Computed values

NbMoO4 (No. 119), (100)-oriented surface, slab thickness = 4.0 Å
functional: hybrid DFT (HSE06)
remark: doubtful: it includes the strain energy of another functional's geometry
surface energy: 0.89 J m⁻²

FeNiCu2 (No. 99), (110)-oriented surface, slab thickness = 5.3 Å
functional: PET-OMat-S (machine-learned potential)
surface energy: 1.99 J m⁻²